Ru2Al3 [I4/mmm], randomly placed interstitial C atoms, 6.0 per 100 lattice sites
functional: DFT (PBEsol)
d_min(C–C): 3.09 Å
closest C···Ru contact: 2.08 Å
closest C···Al contact: 1.90 Å
d_min(Ru–Ru): 2.92 Å
closest Ru···Al contact: 2.47 Å
d_min(Al–Al): 2.55 Å